Calculated properties

## amorphous oxide with a metal composition of In:Ga:Zn = 1:3:6, O atom (bonded to 1 Ga and 3 Zn; to 1 Ga and 2 Zn without the defect; 2.46 Å from the defect) at interstitial H (charge -1; as H on metal; nearest metals Zn at 1.7 Å, Ga at 1.7 Å, Zn at 2.5 Å, Zn at 2.9 Å and Zn at 3.1 Å)
LAK on r2SCAN geometries results
remark: such values missed their lab check; a learned potential made the glass; usually not the lowest form at this charge
C_Q(¹⁷O): 2.96 MHz

## amorphous gallium-zinc oxide (2:1 Ga:Zn), Zn atom (with a share of the trapped electrons; neighbours O at 1.98, 2.02 and 2.09 Å; nearest metal Ga at 2.37 Å; 3.27 Å from the defect) at interstitial H (charge -1; as a hydroxyl; nearest metals Ga at 2.4 Å, Ga at 2.4 Å, Ga at 2.6 Å, Ga at 2.9 Å and Ga at 3.0 Å)
DFT-r2SCAN results
remark: not checked against measurements; a learned potential made the glass; metals trap two of the electrons; includes a lasting rearrangement of the glass; without the cell's charged background, about 0.2 eV higher per unit of positive charge; with the core hole its sign may differ
Zn 1s binding energy shift in the initial-state approximation, relative to the Zn mean in the pristine film: 0.43 eV
change in the atom's initial-state Zn 1s binding energy on introducing the defect: 0.07 eV

## ordered Ga0.75Al0.25P (P-43m), rhenium replacing aluminum (ReAl), atomically ordered alloy
DFT-HSE06 results
remark: spin-orbit coupling matters here, and is left out; less sure for a partly filled d or f shell
(+/0) charge transition level above the VBM: 0.53 eV
donor ionization energy (+/0): 1.76 eV
acceptor ionization energy (0/-): 1.89 eV
(0/-) charge transition level below the CBM: 0.39 eV

## reaction AlI3* → AlI2* + I* on Al-terminated γ-TiAl(110) precovered with 8.8 CH3 per nm², 1.37 nm² of surface per periodic cell
rev-vdW-DF2 results
remark: the layer has a lower arrangement that the search missed; the barrier may be too high, as the path starts above the reactants' lowest state; the saddle has no imaginary mode on a rigid slab; the surface itself rearranges; the search may have missed a lower arrangement of the layer; may include a further rebuilding of the surface; the layer is metastable
Al-I bond length in the transition state (breaking bond): 3.19 Å
net adsorbate charge at the transition state from Bader analysis: -0.95 e
ZPE correction to E_a,fwd: -0.01 eV

## clean GaN(10-10), C atom (in C5HF6O2; bonded to O and 2 C, and to N of the surface) of reacted hexafluoroacetylacetone (enol) (split into C5HF6O2 (on Ga and N) and H (on N)), coverage = 1.01/nm2
PBEsol ΔSCF on r2SCAN+rVV10 geometries results
remark: not checked against measurements; other products may be lower
C 1s binding energy shift relative to C bonded to O and 2 C in gas-phase Hhfac (heavy-atom neighbors at 1.23, 1.43 and 1.54 Å): -1.75 eV

## hydroxylated m-HfO2(-111) (terminal OH: 2.3 nm⁻², bridging OH: 2.3 nm⁻²) with 3.1 nm⁻² F replacing OH, recoil ejection of HfF from the surface, E_recoil = 22.6 eV applied to HfF as a whole along the outward surface normal, 5 Hf-O and 1 Hf-F surface bonds, Hf 1.85 Å below the topmost atom, 1.31 nm² cell, 0 K, single trajectory, desorbing fragment = kicked atoms and any ligands dragged along, minus those lost
r2SCAN molecular dynamics results
remark: may be off, as the trajectory didn't conserve energy well
μ of the departing fragment within its integration spheres at 11.8 fs: 0.00 Bohr magnetons
μ of the departing fragment within its integration spheres at 22.3 fs: 0.00 Bohr magnetons
μ of the departing fragment within its integration spheres at 35.8 fs: 0.00 Bohr magnetons
μ of the departing fragment within its integration spheres at 49.3 fs: 0.00 Bohr magnetons
μ of the departing fragment within its integration spheres at 65.8 fs: 0.00 Bohr magnetons
μ of the departing fragment within its integration spheres at 86.8 fs: 0.00 Bohr magnetons

## gaseous InMe2(OAc), name: (acetato)dimethylindium
CCSD(T)//ωB97X-D3(BJ) results
remark: not checked against measurements
vertical IP: 9.71 eV
adiabatic ionization potential: 8.68 eV
adiabatic electron affinity including structural rearrangement of the anion: 0.24 eV
anion vertical detachment energy (after anion rearrangement): 1.77 eV

## dissociative ionization of gas-phase SnH3(hmds) via e⁻ + SnH3(hmds) → SnH3 + hmds⁺ (rearranged isomer) + 2 e⁻, hmds: bis(trimethylsilyl)amido
B2GP-PLYP-D3(BJ)//ωB97X-D3(BJ) results
remark: not checked against measurements
thermodynamic threshold energy at 0 K: 9.11 eV

## (10-10) LaCl3 surface, top La atom (originally bonded to 8 Cl) carrying 3 NH2 (the surface has 3 Cl fewer), simulation cell with a 1.96 nm² cross-section parallel to the surface
r2SCAN+rVV10 results
remark: a state may be metastable
Bader charge q of the lanthanum atom: 2.15 e
total ligand charge from Bader analysis: -1.97 e
distance the La atom is displaced outwards: -0.08 Å
shortest La–surface bond length: 2.95 Å
CN of La to the surface (remaining bonds, excluding ligands): 5

## hydroxylated m-ZrO2(001) at a bridging OH coverage of 7.5 nm⁻², C atom (in C7H12HfNO; bonded to 3 H and N; one of 2 alike) of the adsorbed product of the step O-Hf(C5H5)(NMe2)2* + H2O → O-Hf(C5H5)(NMe2)(OH)* + HNMe2 (earlier: HfCp(NMe2)3 binds at O-H and loses NMe2 as HNMe2), coverage = 0.93/nm2
r2SCAN ΔSCF on r2SCAN+rVV10 geometries results
remark: not checked against measurements; the product may have lower forms
C 1s CLS (reference: C bonded to 3 H and 1 N in CpHf(NMe2)3 gas): -0.48 eV
C 1s XPS binding energy shift due to initial-state effects, relative to C attached to 3 H and N in HfCp(NMe2)3 precursor vapor: 0.42 eV
ΔBE_final(C 1s) (screening term, vs C bonded to 3 H and N in gas-phase HfCp(NMe2)3): -0.90 eV

## germanium–oxygen bond rupture by the combined action of HF and H3O⁺ in water for the GeF3–OSi(OH)3 cluster representing germanium silicate, explicit solvation by 3 extra waters, 1 molar etchant in preassociated form, associative channel
r2SCAN-D4/SMD//B3LYP-D4 results
remark: this method missed its lab check
Gibbs free energy of activation ΔG‡ at 25 °C for the greatest climb from the reactants or any previously reached minimum: 38.2 kJ mol⁻¹
log10(k_Eyring/s⁻¹) per bond at 25 °C with 1 mol/L pre-associated etchant: 6.1

## α-cristobalite SiO2(101) with a single-silanol density of 4.9 nm⁻², band of the rock of CH3 bonded to Si (the highest in wavenumber of 3 such; 3 modes per cell) at the reacting site before the step O-SiMe3* + SiCl4 → O-SiCl3* + SiMe3Cl (earlier: SiMe3(NMe2) binds at O-H and loses NMe2 as HNMe2), cell covering 1.6 square nanometres
r2SCAN+rVV10 results
band composition (share of the assigned motion): 68 %

## the reaction CH2C(CH2)N* → CH2CN* + CH2* on Ni/Si-terminated NiSi(111) precovered with 2.6 Ni per nm², 1.16 nm² cell
rev-vdW-DF2 results
remark: the barrier may be too low, as DFT didn't follow the whole path
transition-state C–C bond length for the bond being broken: 2.18 Å
modulus of the imaginary harmonic frequency of the transition structure on a rigid slab: 189 cm⁻¹
net adsorbate charge at the transition state from Bader analysis: -2.27 e
ZPE correction to E_a,fwd: -0.10 eV

## AlI3 adsorbed on η2-CuAl(001) terminated by Al and Cu (axes b < c < a)
rev-vdW-DF2 results
remark: this method missed its lab check
adsorption energy E_ads (negative = bound): -2.52 eV
formation energy (reference species: Al(s), HI(g), H2(g)): -5.23 eV

## vacant O site near the junction of HfSiO4 with the (001) surface of Si, HfSiO4 on the top face of Si(001), site bonded to 2 Hf plus 1 Si in the amorphous HfSiO4, 4.0 Å from interface 1
DFT-r2SCAN results
remark: one site in one model; the same calculation in HSE06 missed its lab check
ε(+1/0) − E_VBM, Si: 0.64 eV

## cubic GaP, gallium self-interstitial (Ga_i), μ_tot(q = +1) = 0 μB, μ_tot(q = 0) = 1 μB
DFT-r2SCAN results
remark: one charge is never the lowest (negative U); such values missed their lab check
lattice relaxation energy in charge state +1, starting from the relaxed structure of charge state 0: 0.99 eV

## amorphous oxide with a metal composition of In:Ga:Zn = 2:3:1, O atom (bonded to 3 In; 3.01 Å from the defect) at an O vacancy holding one H (charge -1; as H on metal; the missing O was bonded to 1 In, 2 Ga and 1 Zn; nearest metals Ga at 1.6 Å, Ga at 1.8 Å, Zn at 2.5 Å, In at 2.8 Å and Ga at 3.3 Å)
DFT-r2SCAN results
remark: not checked against measurements; a learned potential made the glass; metals trap two of the electrons, and in HSE06 such forms are almost never as stable as charge +1; without the cell's charged background, about 0.2 eV higher per unit of positive charge; with the core hole its sign may differ
O 1s binding energy shift in the initial-state approximation, relative to the O mean in the pristine film: -0.29 eV
change in the atom's initial-state O 1s binding energy on introducing the defect: 0.12 eV

## amorphous indium-gallium oxide (1:2 In:Ga), Ga atom (with a share of the trapped electrons; neighbours O at 1.88, 1.90 and 1.92 Å; nearest metal In at 2.60 Å; 2.47 Å from the defect) at interstitial H (charge -1; as a hydroxyl; nearest metals Ga at 2.5 Å, Ga at 2.6 Å, In at 2.8 Å, In at 3.0 Å and In at 3.1 Å)
DFT-r2SCAN results
remark: a learned potential made the glass; metals trap two of the electrons, and in HSE06 such forms are almost never as stable as charge +1; includes a lasting rearrangement of the glass
s-electron gain inside the atomic sphere vs. the same atom with no defect: 0.07

## a Ge vacancy near the interface of SiO2 on relaxed Si0.25Ge0.75(001), 2.1 Å into the Si0.25Ge0.75 from interface 2, at a site bonded to 2 Ge + 2 Si
DFT-HSE06 results
remark: one site in one model; the carrier is trapped on other atoms nearby; not converged with the cell's size; this method missed its lab check
effective correlation energy U for defect charge q = 0: 0.42 eV
effective correlation energy U for defect charge q = -1: 0.40 eV

## NiAl (Pm-3m), randomly placed B atoms on Al sites, 11.8 per 100 lattice sites, or 24% of the Al sites
DFT-PBEsol results
remark: the lattice partly rebuilt itself on relaxing; not fully relaxed
density of states at the Fermi level: 0.36 states/(eV atom)

## amorphous oxide with a metal composition of In:Ga:Zn = 1:1:2, O atom (bonded to 1 In, 1 Ga and 2 Zn at 1.85 to 2.23 Å), non-defective cell, melt-quench realization 7
LAK on r2SCAN geometries results
remark: such values missed their lab check; a learned potential made the glass
C_Q(¹⁷O): -3.00 MHz

## polar o-HfO2 with 6.25% of the cations replaced by Sc and 1.56% of the O sites left vacant as compensation, (001)-oriented film at -1% biaxial strain, single Hf30Sc2O63 special quasirandom structure, lowest unconstrained polarization-switching path found for 32 formula units
DFT (LDA) results
remark: not checked against measurements; the path passes a structure below both polar states
ΔE_sw (switching barrier): 32.1 meV per formula unit

## α-Al2O3 (R-3c), nickel in an interstitial position (Ni_i), charge +1, spin 1/2, about Ci symmetry, nucleus: Al with 6 O at 1.84 to 1.99 Å, 3.68 Å from the atom with the most spin, mean of 2 alike
PBEsol on HSE06 geometries results
remark: the isotropic part lacks core polarization
isotropic ²⁷Al HFCC: 5.42 MHz
²⁷Al dipolar hyperfine coupling b (A_∥ = a_iso + 2b): 0.73 MHz

## gaseous Sb(NEtMe)2, name: bis(ethylmethylamido)antimony
ωB97M-V//ωB97X-D3(BJ) results
remark: not checked against measurements
adiabatic ionization potential: 5.95 eV